Calculations on Rh(cyclo[CCH2CH2CHCHCH2CH2CH])Cp adsorbed on Rh(211) with r²SCAN+rVV10//rev-vdW-DF2 (remark: the same calculation in rev-vdW-DF2 missed its lab check; some starts fell apart, so it may be short-lived; the slab's lower magnetic state isn't used) yield a formation energy referenced to solid Rh and gas-phase CH$_{4}$ and H$_{2}$ of 10.84 eV.
With r²SCAN+rVV10//rev-vdW-DF2, we obtain for the SiH$_{3}$SiH$_{2}$/Mo(111) adsorption system (remark: the same calculation in rev-vdW-DF2 missed its lab check; some starts fell apart, so it may be short-lived) a ΔE$_{form}$ (ref. SiH$_{4}$(g) and H$_{2}$(g)) of -3.29 eV.
Calculations on the CHCCHCCCHCO/Ru(10-11) adsorption system with RPBE//rev-vdW-DF2 (remark: the same calculation in rev-vdW-DF2 missed its lab check) yield an E$_{f}$ [CH$_{4}$(g)/H$_{2}$O(g)/H$_{2}$(g) reference] of 8.94 eV.
Calculations on low-density amorphous InGaZnO$_{4}$ (mass density 5.24 g/cm³) containing an O_i defect (mean across sites, E$_{F}$ at CBM, reservoir ½O$_{2}$) with r²SCAN (remark: a learned potential made the glass; not checked against measurements, and a related check on crystals missed) yield a charged-state formation energy (q = 0) of 0.76 eV and a charged-state formation energy (q = -2) of -1.01 eV.